Computed values

| Crystal | Symmetry | System | Method | Average partial charge from Bader analysis of 3 oxygen atoms 3.1 Å away from the defect center [e] | Bader partial charge q on one silicon atom lying 3.1 Å from the defect center [e] | Bader partial charge q on one silicon atom lying 3.2 Å from the defect center [e] | Bader partial charge q on one oxygen atom lying 3.2 Å from the defect center [e] | Bader partial charge q on one oxygen atom lying 3.3 Å from the defect center [e] | Bader partial charge q on one oxygen atom lying 3.5 Å from the defect center [e] |
|---|---|---|---|---|---|---|---|---|---|
| α-quartz SiO2 | P3221 | F on O's site, charge -1 | r2SCAN | -1.61 | 3.23 | 3.23 | -1.62 | -1.62 | -1.61 |